Task: estimate the rev-vdW-DF2 result for the reaction CCCHO* → CCCO* + H* on Rh(100).
Answer: d<sub>TS</sub>(C-H), breaking bond 1.41 Å, ν<sub>imag</sub> of the transition state (magnitude, slab frozen) 462 cm⁻¹, net adsorbate charge at the transition state from Bader analysis -0.60 e and zero-point energy correction to the forward activation energy -0.19 eV

Task: estimate the rev-vdW-DF2 result for CpRu(CO)2(C2H5)(ads) → CpRu(CO)2(CHCH3)(ads) + H(ads) on Ru(0001) at a CO precoverage of 7.5 nm⁻² (lateral cell area: 1.59 nm²).
Answer: d<sub>TS</sub>(C-H), breaking bond 1.38 Å, ν<sub>imag</sub> of the transition state (magnitude, slab frozen) 255 cm⁻¹, net adsorbate charge at the transition state from Bader analysis -0.38 e and zero-point energy correction to the forward activation energy -0.13 eV

Q: What does rev-vdW-DF2 give for the reaction Ir(MeCp)(cod)* + O* → Ir(cyclo[CCH2CH2CHCHCH2CH2CH])(MeCp)* + OH* on Ir(100) (cod: 1,5-cyclooctadiene) (remark: a lower path, on which other bonds change too, may exist)?
A: The d<sub>TS</sub>(C-H), breaking bond is 1.42 Å, the TS H···O distance (bond formation) is 1.31 Å, the ν<sub>imag</sub> of the transition state (magnitude, slab frozen) is 1380 cm⁻¹, the net adsorbate charge at the transition state from Bader analysis is -0.28 e and the zero-point energy correction to the forward activation energy is -0.16 eV.

Task: estimate the rev-vdW-DF2 result for the formation of cyclo[CCHCHCHCH]* and H* from a chemisorbed Cp ligand on Cu(111).
Answer: d<sub>TS</sub>(C-H), breaking bond 1.81 Å, ν<sub>imag</sub> of the transition state (magnitude, slab frozen) 1030 cm⁻¹, net adsorbate charge at the transition state from Bader analysis -0.56 e and zero-point energy correction to the forward activation energy -0.19 eV

Q: What does rev-vdW-DF2 give for the reaction Mo(CH2CHCH2)Cp(CO)2* + O* → Mo(cyclo[CCHCHCHCH])(CH2CHCH2)(CO)2* + OH* on Mo(321) precovered with 10.8 O per nm² (lateral cell area: 1.67 nm²)?
A: The d<sub>TS</sub>(C-H), breaking bond is 1.48 Å, the TS H···O distance (bond formation) is 1.21 Å, the ν<sub>imag</sub> of the transition state (magnitude, slab frozen) is 1291 cm⁻¹, the net adsorbate charge at the transition state from Bader analysis is -0.91 e and the zero-point energy correction to the forward activation energy is -0.17 eV.